First-principles data

A 2D form of GeSb$_{2}$S$_{4}$ was studied in vdW-DF-cx (remark: doubtful), where its ionization potential equals 5.98 eV.